According to r2SCAN+rVV10, the reaction Mg-O + H2O → Mg-OH + H-O of one molecule with one Mg-O bond in amorphous MgSiO3 (at one 1.99 Å bond picked as typical, with the attacked Mg bonded to 5 O, and the leaving O to 1 Si and 2 Mg at angles of 121° and 145° to the bond, at the transition state) (remark: a learned potential made the glass; other bonds change too; the attacked bond doesn't fully break; the product is barely a minimum) has a Bader charge of the attacked Mg of 1.71 e, a Bader charge of the leaving O of -1.52 e, a Bader charge of the molecule's O of -1.42 e and a Bader charge of the transferred H of 0.66 e.